- P (P-3m1), at 300 K: r2SCAN+rVV10 lattice thermal conductivity along the a axis within a single 100 nm grain 50 W/m·K, lattice thermal conductivity along the b axis within a single 100 nm grain 50 W/m·K, intragrain lattice thermal conductivity along c for a grain size of 100 nm 2.6 W/m·K
- Hg2SnSiP4 (I-4), at 300 K: r2SCAN lattice thermal conductivity along the a axis within a single 100 nm grain 1.1 W/m·K, lattice thermal conductivity along the b axis within a single 100 nm grain 1.1 W/m·K, intragrain lattice thermal conductivity along c for a grain size of 100 nm 0.89 W/m·K
- CaO2 (Pna2_1): r2SCAN (remark: The zero-point shift is larger than 1.5 eV, far beyond any that we have tested, so it's doubtful) Frohlich parameter (hole) 8.3, Fröhlich α for electrons 5.1
- Sr2ZnAs2 (Ibam), at 600 K: r2SCAN+rVV10 phonon frequency at 50% of cumulative κ_lat (grain size 100 nm) 51 cm-1, phonon frequency at 90% of cumulative κ_lat (grain size 100 nm) 130 cm-1
- hexagonal Li2O2 (P63/mmc), holes: PBEsol on HSE06 bands + spin-orbit coupling (remark: At their thermal speed the carriers would travel less than 0.5 nm between collisions, so transport in bands, which the calculation assumes, doesn't hold) drift mobility along the a axis at 300 K 3.1 cm2/V·s, drift mobility along the c axis at 300 K 4.5 cm2/V·s
- Sc2S3 (C2/c), holes: HSE06 + spin-orbit coupling (S²σ/τ)_max at T = 300 K 8.6 ×10¹⁰ W/(m K² s), (S²σ/τ)_max at T = 600 K 28 ×10¹⁰ W/(m K² s), (S²σ/τ)_max at T = 900 K 46 ×10¹⁰ W/(m K² s)
- LiInSi2O6 pyroxene: r2SCAN clamped-ion dielectric permittivity ε(∞) 2.91, ionic contribution to the dielectric constant 4.33, optical index n 1.71, optical anisotropy Δn 0.021, reflectance in the transparent region below the gap 0.068, optical polarizability 10.5 Å³ per formula unit
- Ba2TeSe2 (I4/mmm): HSE06 clamped-ion dielectric permittivity ε(∞) 6.56, optical index n 2.56, optical anisotropy Δn 0.761, reflectance in the transparent region below the gap 0.192, optical polarizability 26.4 Å³ per formula unit